Simulation summary

We ran PET-OMat-S (machine-learned potential) on the copper niobium germanide CuNbGe (space group I4/mmm, tetragonal) and found that its formation energy is -0.27 eV per atom.

When the hafnium molybdenum carbide Hf3MoC4 (space group Pm-3m, cubic) is calculated with DFT-LDA, the formation energy is -0.78 eV per atom.

We ran r2SCAN meta-GGA on In4AsPBi2 (space group I-4, tetragonal) and found that its formation energy is -0.20 eV per atom.

When Al7P4Sb3 (space group R3m) is calculated with BEEF-vdW, the formation energy is -0.35 eV per atom.

We ran MACE-MPA-0 (machine-learned potential) on intermetallic MgCd2Ir9 (space group Imm2, orthorhombic) and found that its formation energy is 0.06 eV per atom.

We ran LAK on intermetallic Ir2InSn (space group P4/mmm, tetragonal) and found that its formation energy is -0.06 eV per atom.

When lithium metaborate (LiBO2) (space group Cc, monoclinic) is calculated with DFT (PBEsol), the formation energy is -2.42 eV per atom. When LiBO2 (P21/c) is measured, the formation enthalpy is -1032.2 kJ/mol (298.15 K).

We ran r2SCAN meta-GGA on the barium palladium antimonide BaPdSb (space group P-6m2, hexagonal) and found that its formation energy is -1.03 eV per atom.